Calculated properties

When CaMnF6 in R-3 (+1.5% biaxial strain in the (0001) plane, other dimensions held) is calculated with r2SCAN+rVV10 (remark: doubtful: it relaxed to a cell whose proportions differ from the given one's by over 8%), the magnetization M is 0.38 μB/atom.
When LaFeF₆ in Fm3̄m (-0.8% (110) biaxial strain) is calculated with DFT-HSE06, the magnetization M is 0.62 μB/atom.